DFT results

According to r2SCAN, BeZnSe2 [Pna2_1] (under 1.5 GPa) (remark: without LO-TO splitting) has a highest phonon wavenumber at q = 0 (without LO–TO splitting) of 524 1/cm.